{"formula": "low quartz (silicon(IV) oxide)", "case": "(Vac_O + Hᵢ) complex, charge -1, C1 symmetry, atom: the defect's H, with 1 Si as neighbours", "xc": "DFT (r2SCAN)", "Einstein frequency along the stiffest axis (all other atoms fixed) [cm^-1]": 1954, "Einstein wavenumber along the intermediate principal axis (all other atoms fixed) [cm^-1]": 1025, "ν̃_E (softest axis, all other atoms fixed) [cm^-1]": 1010}